Al3Zr [No. 139], free-standing (101) slab, 0.83 nm thick,, D023 structure, 17 atomic layers, both faces Al-terminated and cut 0.49 Å above the next Al layer, 300 K, current along [010] by PBEsol + non-self-consistent spin-orbit coupling on rescaled r2SCAN geometries (remark: not checked against measurements) => ballistic Landauer conductance per unit width at μ − E_F = -0.2 eV 4.50 G₀/nm, ballistic Landauer conductance per unit width at μ − E_F = -0.1 eV 3.89 G₀/nm, ballistic Landauer conductance per unit width at μ − E_F = +0.1 eV 4.30 G₀/nm, ballistic Landauer conductance per unit width at μ − E_F = +0.2 eV 4.23 G₀/nm
TaSi2 [No. 180], free-standing (10-10) slab, 0.78 nm thick,, 11 atomic layers, both faces Si-terminated and cut 0.66 Å above the next Si layer, 300 K, current along [1-210] by PBEsol + non-self-consistent spin-orbit coupling on rescaled r2SCAN geometries (remark: not checked against measurements) => ballistic Landauer conductance per unit width at μ − E_F = -0.2 eV 3.69 G₀/nm, ballistic Landauer conductance per unit width at μ − E_F = -0.1 eV 2.84 G₀/nm, ballistic Landauer conductance per unit width at μ − E_F = +0.1 eV 2.66 G₀/nm, ballistic Landauer conductance per unit width at μ − E_F = +0.2 eV 2.37 G₀/nm
CuAl2 [I4/mcm], free-standing 0.75 nm thick (101) film, 12 atomic layers, both faces Al-terminated and cut 0.34 Å above the next Cu layer, with 4.3 O atoms/nm² adsorbed in an ordered layer on the top face, 300 K, current along [1-1-1] by r2SCAN meta-GGA (remark: not checked against measurements) => Sharvin conductance per unit width 4.52 G₀/nm, Sharvin conductance per unit cross section G_Sh/A 0.468 ×10¹⁵ S/m², specific ballistic conductance (G/A) divided by its bulk value 0.489, conductivity relative to bulk at the same constant relaxation time 0.325, ballistic conductance normalised by that of the bare film for the same transport direction 0.725
W [No. 229], free-standing (110) slab, 1.12 nm thick,, 5 atomic layers, with 7 H atoms/nm² adsorbed in an ordered layer on the top face, 300 K, current along [1-1-1] by RPBE on rescaled r2SCAN geometries (remark: not checked against measurements) => Sharvin conductance per unit width 15.0 G₀/nm, Sharvin conductance per unit cross section G_Sh/A 1.03 ×10¹⁵ S/m², specific ballistic conductance (G/A) divided by its bulk value 1.19, conductivity relative to bulk at the same constant relaxation time 0.801, ballistic conductance normalised by that of the bare film for the same transport direction 0.893
Cu3Al [Pmmn], free-standing 0.64 nm thick (010) film, with the a axis shorter than b, 5 atomic layers, both faces Al/Cu-terminated, 300 K, current along [100] by r2SCAN meta-GGA (remark: not checked against measurements) => ballistic Landauer conductance per unit width at μ − E_F = -0.2 eV 9.16 G₀/nm, ballistic Landauer conductance per unit width at μ − E_F = -0.1 eV 9.53 G₀/nm, ballistic Landauer conductance per unit width at μ − E_F = +0.1 eV 8.64 G₀/nm, ballistic Landauer conductance per unit width at μ − E_F = +0.2 eV 8.28 G₀/nm
PtAl [P213], free-standing 3.1 nm thick (110) film, 54 atomic layers, both faces Al-terminated and cut 0.65 Å above the next Al/Pt layer, 300 K, current along [1-10] by r2SCAN meta-GGA (remark: not checked against measurements) => Sharvin conductance per unit width 10.9 G₀/nm, Sharvin conductance per unit cross section G_Sh/A 0.272 ×10¹⁵ S/m², specific ballistic conductance (G/A) divided by its bulk value 1.39, conductivity relative to bulk at the same constant relaxation time 1.09
TaN [No. 187], free-standing (0001) slab, 3.03 nm thick,, 21 atomic layers, both faces Ta-terminated, 300 K, current along [1-100] by PBEsol + non-self-consistent spin-orbit coupling on rescaled r2SCAN geometries (remark: not checked against measurements; functionals differ widely on its moments) => Sharvin conductance per unit width 8.58 G₀/nm, Sharvin conductance per unit cross section G_Sh/A 0.220 ×10¹⁵ S/m², specific ballistic conductance (G/A) divided by its bulk value 11.6, conductivity relative to bulk at the same constant relaxation time 11.3
Ru2Al3 [No. 139], free-standing (101) slab, 0.36 nm thick,, 6 atomic layers, both faces Al-terminated and cut 0.58 Å above the next Al layer, 300 K, current along [1-1-1] by PBEsol + non-self-consistent spin-orbit coupling on rescaled r2SCAN geometries (remark: not checked against measurements; partly reconstructed from the ideal cut) => Sharvin conductance per unit width 1.65 G₀/nm, Sharvin conductance per unit cross section G_Sh/A 0.354 ×10¹⁵ S/m², specific ballistic conductance (G/A) divided by its bulk value 1.11, conductivity relative to bulk at the same constant relaxation time 0.780